Simulation summary

Compound, Space group, Theory, E_form [eV atom⁻¹], experimental value
YAuSb2, P4/nmm, r²SCAN, -0.7, -
Ba3Si2B6O16, P-1, r²SCAN, -3.0, -
CaO6Ta2, P-31m, PBE, -3.0, -
PbSe, Cmcm, PBE, -0.5, PbSe (Fm-3m): formation enthalpy -99.6 kJ/mol
GdMgPb, I4/mmm, r²SCAN, -0.5, -
TiZnZr2, Fm-3m, PBE, 0.0, -
Hf2ZnGa5, P4/mmm, PBE, -0.4, -
AuRbSSe, Pmc2_1, r2SCAN+rVV10, -0.7, -
YAcS3, Pnma, r²SCAN, -2.5, -
LiHgOCl, Pmma, PBE, -1.1, -
CrO4Os, Cmmm, r²SCAN, -1.7, -
AuF3Pb, I4/mmm, HSE06, -1.7, -
GaNbTe2Ti4, C2/m, r²SCAN, -0.5, -
FeSi3Ti4, I4/mcm, r²SCAN, -0.7, -
FeGeIrMn6, Pmn2_1, r²SCAN, -0.2, -
F6FeMgRb2, I4/mmm, r²SCAN, -3.1, -